{"compound": "bixbyite In₂O₃", "system": "gallium–vacancy defect pair (Ga_In–V_In), on the In site with 6 O neighbours at a mean 2.19 Å and the In site with 6 O neighbours at a mean 2.19 Å, net spin 1 μB at charge 0 and 0 μB at charge -1", "method": "r2SCAN", "remark": "a lower electronic state was found; such values missed their lab check", "reorganization energy in charge state 0, from the optimized geometry of charge state -1 [eV]": 0.98, "Huang-Rhys parameter for charge state 0, from the relaxed geometry of charge state -1": 29, "effective phonon energy ħΩ in charge state 0, along the 0/-1 configuration coordinate [meV]": 29, "reorganization energy in charge state -1, from the optimized geometry of charge state 0 [eV]": 1.17, "Huang-Rhys parameter for charge state -1, from the relaxed geometry of charge state 0": 36, "effective phonon energy ħΩ in charge state -1, along the 0/-1 configuration coordinate [meV]": 29}